a free-standing (101) film of 8 cation layers cut from polar orthorhombic (Pca21) Hf0.5Zr0.5O2, polar axis c, Hf and Zr in alternate planes, at +3% biaxial strain, with 1 × (OH⁻ added on the positive face and H⁺ added on the negative face) per 39 Å² cell | r2SCAN+rVV10 (remark: not checked against measurements; includes the effect of the field from its faces' net charge; the bare film is only metastable) | energy change from the bare film (per pair of charges put on the faces, taking up H2O, negative if favorable) -2.630 eV